Calculated properties

Within diffusion Monte Carlo on cohesion (with LDA's fixed nodes), chalcopyrite MgSiAs₂ is found to have a diffusion Monte Carlo cohesive energy of 3.44 eV/atom.
Within diffusion Monte Carlo on cohesion (with LDA's fixed nodes), AsSeI (C2) is found to have a diffusion Monte Carlo cohesive energy of 2.39 eV/atom.
SbOF (P2₁/m, #11) was studied in diffusion Monte Carlo on cohesion (with LDA's fixed nodes), where its diffusion Monte Carlo cohesive energy equals 3.92 eV/atom.
AgNaF₄ (C2/m, #12) was studied in diffusion Monte Carlo on cohesion (with LDA's fixed nodes), where its diffusion Monte Carlo cohesive energy equals 2.93 eV/atom.
Within diffusion Monte Carlo on cohesion (with LDA's fixed nodes), ZrI2 (R3m) is found to have a diffusion Monte Carlo cohesive energy of 3.98 eV/atom.
Within diffusion Monte Carlo on cohesion (with LDA's fixed nodes), zircon (ZrSiO₄) is found to have a diffusion Monte Carlo cohesive energy of 7.04 eV/atom.
Within diffusion Monte Carlo on cohesion (with LDA's fixed nodes), Al₂Be₉P₈ (P-4, #81) is found to have a diffusion Monte Carlo cohesive energy of 3.77 eV/atom.
Cl₆O₈F₄ (P-1, #2) was studied in diffusion Monte Carlo on cohesion (with LDA's fixed nodes), where its diffusion Monte Carlo cohesive energy equals 1.86 eV/atom.
Sc2CCl2 (R-3m) was studied in diffusion Monte Carlo on cohesion (with LDA's fixed nodes), where its diffusion Monte Carlo cohesive energy equals 5.40 eV/atom.
Within diffusion Monte Carlo on cohesion (with LDA's fixed nodes), low-cristobalite AlPO₄ (C222₁, #20) is found to have a diffusion Monte Carlo cohesive energy of 5.89 eV/atom.
Within diffusion Monte Carlo on cohesion (with LDA's fixed nodes), LiBC (P6₃/mmc, #194) is found to have a diffusion Monte Carlo cohesive energy of 5.51 eV/atom.
Within diffusion Monte Carlo on cohesion (with LDA's fixed nodes), Be₄SrBaAs₄ (Cmmm, #65) is found to have a diffusion Monte Carlo cohesive energy of 3.57 eV/atom.